DFT results

Q: What does PBEsol give for Cs2CdCl2Br2 (space group #139)?
A: The elastic modulus C33 is 31.44 GPa, the elastic modulus C44 is 3.31 GPa, the isotropic Poisson ratio (VRH) is 0.328, the longitudinal acoustic velocity (polycrystalline average) is 2.571 km s⁻¹, the speed of sound (shear waves, polycrystal) is 1.302 km s⁻¹ and the Debye temperature ΘD from the average sound velocity is 133.3 K.